First-principles data

product state of O-H* + MoCp2H2 → O-MoH(C5H5)2* + H2 on a-HfO2 at 6.7 OH nm⁻², H2 adsorbed, A = 1.19 nm² per cell; r²SCAN+rVV10 (remark: one patch of a glass that a learned potential made; the reference surface relaxed to a lower form); difference in cell dipole moment, after minus before adsorption (positive if its positive end points outward) -0.03 e Å; ZPE correction to E_ads 0.07 eV; ΔS_ads^harm at 250 °C, 1 bar -83 J/(mol K)